{"formula": "InCuSrSe3", "sg": "P2_1/m, #11", "case": "(010)-oriented surface, film 6.1 angstroms in thickness", "xc": "PBEsol", "calculated band-gap energy [eV]": 0.81}
{"formula": "CaY3", "case": "(0001) film, about 11 Å thick ({0001} on the underlying hexagonal axes), with La for the outermost Ca", "xc": "PBEsol", "calculated band-gap energy [eV]": 0.00}
{"formula": "Zn5Cu4Ba2", "sg": "C2/m, #12", "case": "(001)-oriented surface, film 18.7 angstroms in thickness", "xc": "r²SCAN", "calculated band-gap energy [eV]": 0.00}
{"formula": "Zr6FeGa2", "sg": "P-62m", "xc": "PBEsol+DMFT", "calculated band-gap energy [eV]": 0.00}
{"formula": "CdBa2P2", "sg": "Cmc2_1, #36", "case": "(110)-oriented surface, film 12.9 angstroms in thickness", "xc": "HSE06", "calculated band-gap energy [eV]": 1.28}
{"formula": "Ir3Co", "sg": "Imm2", "case": "(100) surface, 6.7 Å film", "xc": "HSE06", "calculated band-gap energy [eV]": 0.00}
{"formula": "PtIrYSi2", "sg": "P4/nmm, #129", "xc": "r2SCAN+D3(BJ)-ATM", "calculated band-gap energy [eV]": 0.00}
{"formula": "B4PAs2Sb", "sg": "Cm, #8", "case": "(010)-oriented surface, film 3.4 angstroms in thickness", "xc": "HISS+SOC", "calculated band-gap energy [eV]": 2.25}
{"formula": "Pb4Sn4SeS5Te2", "sg": "Fmm2", "xc": "PBEsol", "calculated band-gap energy [eV]": 0.00}
{"formula": "Mg4Sc5Al", "sg": "P4/mmm", "case": "(110) surface, 9.9 Å film", "xc": "HISS", "calculated band-gap energy [eV]": 0.00}
{"formula": "MoTa7", "case": "(100) film, ~9 Å thick ({110} of the parent cubic lattice), outermost Mo replaced by W", "xc": "r²SCAN", "calculated band-gap energy [eV]": 0.00}
{"formula": "WGe2", "sg": "Pnma, #62", "case": "(100)-oriented surface, film 12.7 angstroms in thickness", "xc": "r²SCAN", "calculated band-gap energy [eV]": 0.00}